| Formula | Space group | Method | Result | measured |
|---|---|---|---|---|
| orthorhombic osmium(IV) oxide | Pbcn | DFT (r2SCAN) | density 11.90 g/cm³; energy above competing phases 34 meV/atom; cohesive energy 5.61 eV/atom; states at Fermi level 0.37 per eV per atom | OsO2 (P42/mnm): cohesive energy = 5.47 eV per atom (heats of formation); OsO2 (rutile, P42/mnm): density = 11.4 g/cm³ |
| tetragonal Ti2PbBaO6 | I4mm | DFT (r2SCAN) | net magnetic moment 0.00 μB/atom | - |